Calculated properties

According to PBEsol on r²SCAN+rVV10 geometries, a substrate-free HfO2 film 8 cation layers thick, cut parallel to the (110) plane of the monoclinic P21/c crystal (each face with 3 extra O in peroxide form per 38 Å² surface cell) (remark: not checked against measurements) has a surface energy (mean of both faces, relative to the crystal and free O2 at 0 K) of 2.05 J/m², an energy relative to the bulk monoclinic (P21/c) phase and free O2 at 0 K of 606.7 meV per cation, an energy change from the bare film (per O added as a peroxide, taking up O2, negative if favorable) of 0.412 eV and a magnitude of the difference between its faces' vacuum levels of 0.01 eV. At the r²SCAN+rVV10 level, a vacuum-separated ZrO2 (001) slab containing 3 cation planes and constructed from the non-centrosymmetric orthorhombic structure (space group Pca2_1) (c-axis polarization, 27 Å² cell, 2 H2O added to each surface, 1 H⁺ relocated from the positively poled to the negatively poled surface) (remark: not checked against measurements) shows a surface energy (mean of both faces, relative to the crystal and free H2O at 0 K) of -0.19 J/m², an energy relative to the bulk monoclinic (P21/c) phase and free H2O at 0 K of -72.4 meV per cation and an energy of the crystal that it was cut from relative to the bulk monoclinic (P21/c) phase of 34.8 meV per cation. At the HSE06 on r²SCAN+rVV10 geometries level, a substrate-free Hf0.5Zr0.5O2 film 6 cation layers thick, cut parallel to the (010) plane of the monoclinic P21/c crystal (layer-by-layer Hf/Zr alternation, 1 O per surface exchanged for F (2 F per O) in a 27 Å² cell) (remark: not checked against measurements) shows a surface energy (mean of both faces, relative to the crystal and free HF and H2O at 0 K) of 0.19 J/m², an energy relative to the bulk monoclinic (P21/c) phase and free HF and H2O at 0 K of 52.2 meV per cation, an energy change from the bare film (per O replaced by 2 F, taking up HF and giving off H2O, negative if favorable) of -1.933 eV, a magnitude of the difference between its faces' vacuum levels of 0.29 eV and a change in ionisation energy from the bare film (from the bulk band edge, mean of both faces) of 0.00 eV.